Calculated properties

At the r²SCAN+rVV10 shifted to the HSE06 gap level, Na2SmYTe4 (P2/m, #10) shows a refractive index n for 589 nm light polarised normal to (001) of 2.77, an a-axis refractive index at 589 nm of 3.09 and an index of refraction for b-polarized light (589 nm) of 3.09.
According to r²SCAN+rVV10, IrTe8I5 (P-1, #2) has a shortest Ir–Te distance of 2.67 angstrom, a d_NN(Te–Te) of 2.81 angstrom and a shortest Te–I distance of 2.88 angstrom.